Calculated properties

V4AlC4 [I4/m] / DFT (PBEsol) / magnetization M: 0.00 μ_B/atom
Ti₃CrCo₄Si₄ [Pmc2₁, orthorhombic] / DFT (r2SCAN) / magnetization M: 0.00 μ_B/atom